formula, system, theory, remark, result
the reaction Mo(acac)* → Mo(CH3C(O)CHC(CH2)O)* + H* on Mo(321), acac: acetylacetonate, RPBE//rev-vdW-DF2, -, activation energy from the adsorbed reactant 0.46 eV
"loss of one H atom from adsorbed CH₃CH₂CH₃ to the surface, forming CH₃CH₂CH₂* and H*, on Al-terminated CuAl₂(001) (θ phase)", -, rev-vdW-DF2, this method missed its lab check, activation energy from the adsorbed reactant 1.41 eV; transition-state energy referenced to the vapor-phase reactant 1.13 eV
Rh(acac)2* → Rh(acac)* + acac* on Rh(211), acac: acetylacetonate, RPBE//rev-vdW-DF2, -, activation energy from the adsorbed reactant 0.48 eV
SiCl₂F_ads → SiCl₂_ads + F_ads on silicon-terminated Mo₅Si₃(110), -, rev-vdW-DF2, this method missed its lab check, activation energy from the adsorbed reactant 0.58 eV
AlClI₂_ads → AlClI_ads + I_ads on aluminum-terminated Al₃Ti(110), -, optB88-vdW//rev-vdW-DF2, the same calculation in rev-vdW-DF2 missed its lab check, activation energy from the adsorbed reactant 0.06 eV; transition-state energy referenced to the vapor-phase reactant -2.23 eV
dissociation of adsorbed SiHCl₃ into adsorbed SiCl₃ and adsorbed H on the Ru/Si-terminated (110) surface of CsCl-type RuSi, -, optB88-vdW//rev-vdW-DF2, "the same calculation in rev-vdW-DF2 missed its lab check; the path may rise further; it probably has a faster way to split; only an estimate, as no saddle converged", activation energy from the adsorbed reactant 0.00 eV; transition-state energy referenced to the vapor-phase reactant -0.43 eV
dissociation of adsorbed SiBrN(CH₃)₂ into SiN(CH₃)₂* and Br* on Si-terminated C54 TiSi₂(111), -, rev-vdW-DF2, this method missed its lab check, activation energy from the adsorbed reactant 0.50 eV
scission of surface-bound CCC(C)CCHC(C)O into surface-bound CCC(C)CCHCO and a carbon adatom on Ru(101̄1), -, r2SCAN+rVV10//rev-vdW-DF2, the same calculation in rev-vdW-DF2 missed its lab check, activation energy from the adsorbed reactant 0.87 eV
dissociation of adsorbed CH₃CH(CH₃)OH into adsorbed CH₃CH(CH₃)O and an adsorbed H atom on Al-terminated γ-TiAl(110), -, RPBE//rev-vdW-DF2, -, activation energy from the adsorbed reactant 0.57 eV; transition-state energy referenced to the vapor-phase reactant 0.29 eV
CH₃CHC(ads) → CH₂CHC(ads) + H(ads) on Ni-terminated δ-Ni₂Si(100) (axes b < a < c), -, RPBE//rev-vdW-DF2, -, activation energy from the adsorbed reactant 1.14 eV
the reaction C2H2* → 2 CH* on Ir(211), -, r2SCAN+rVV10//rev-vdW-DF2, the same calculation in rev-vdW-DF2 missed its lab check, activation energy from the adsorbed reactant 1.16 eV; transition-state energy referenced to the vapor-phase reactant -2.66 eV
BC_ad → B_ad + Cad on Al₃Ta(110) (Al termination), -, RPBE//rev-vdW-DF2, -, activation energy from the adsorbed reactant 2.23 eV
"surface reaction CH₃NCH₂_ads → CH₃NCH_ads + H_ads on TiN(100), N/Ti termination", -, r2SCAN+rVV10//rev-vdW-DF2, the same calculation in rev-vdW-DF2 missed its lab check, activation energy from the adsorbed reactant 1.11 eV; transition-state energy referenced to the vapor-phase reactant -0.05 eV
surface reaction SiHCl₃_ads → SiCl₃_ads + H_ads on single-crystal Ni(111), -, rev-vdW-DF2, "this method missed its lab check; the path may rise further; it probably has a faster way to split; only an estimate, as no saddle converged; further bonds break past the saddle", activation energy from the adsorbed reactant 0.23 eV; transition-state energy referenced to the vapor-phase reactant -0.20 eV
"Ni(CH₂CHCH₂)(CH₂CHCH)(a) → Ni(CH₂CHCH₂)(a) + CH₂CHCH(a), NiSi(111), Ni/Si termination", -, optB88-vdW//rev-vdW-DF2, the same calculation in rev-vdW-DF2 missed its lab check, activation energy from the adsorbed reactant 0.05 eV
splitting of surface-bound CH₃CH₂CH₂ into surface-bound CH₃CH₂CH and one hydrogen adatom on the (001) face of beta-Mo₂N terminated by molybdenum and nitrogen, -, optB88-vdW//rev-vdW-DF2, the same calculation in rev-vdW-DF2 missed its lab check, activation energy from the adsorbed reactant 0.64 eV
elementary step Al(N(CH₃)₂)F* → N(CH₃)₂* + AlF* over NiAl(110) (Al/Ni-terminated), -, r2SCAN+rVV10//rev-vdW-DF2, the same calculation in rev-vdW-DF2 missed its lab check, activation energy from the adsorbed reactant 1.06 eV
reaction Mo((CH3)3CN)2* → Mo((CH3)3CN)* + (CH3)3CN* on Si-terminated Mo3Si(110), -, optB88-vdW//rev-vdW-DF2, the same calculation in rev-vdW-DF2 missed its lab check, activation energy from the adsorbed reactant 1.23 eV
reaction Ir(acac)(CO)2* → Ir(acac)(CO)* + CO* on Al/Ir-terminated IrAl(110), acac: acetylacetonate, RPBE//rev-vdW-DF2, -, activation energy from the adsorbed reactant 0.42 eV; transition-state energy referenced to the vapor-phase reactant -0.49 eV
elementary step CN* -> C* + N* on the Cu(111) surface, -, rev-vdW-DF2, this method missed its lab check; the surface itself rearranges, activation energy from the adsorbed reactant 3.78 eV
"surface reaction CH₂CHCH_ads → CHCHCH_ads + H_ads on CoAl(110), Al/Co termination", -, rev-vdW-DF2, this method missed its lab check, activation energy from the adsorbed reactant 0.41 eV
SiCl₂I_ads → SiClI_ads + Cl_ads on silicon-terminated TaSi₂(101̄2), -, RPBE//rev-vdW-DF2, -, activation energy from the adsorbed reactant 0.16 eV
the reaction SiH2N(CH3)2* → N(CH3)2* + SiH2* on Si-terminated NiSi2(111), -, rev-vdW-DF2, this method missed its lab check, activation energy from the adsorbed reactant 0.31 eV
the reaction AlClI* → AlI* + Cl* on Al/Sc-terminated Al3Sc(111), -, rev-vdW-DF2, this method missed its lab check, activation energy from the adsorbed reactant 0.22 eV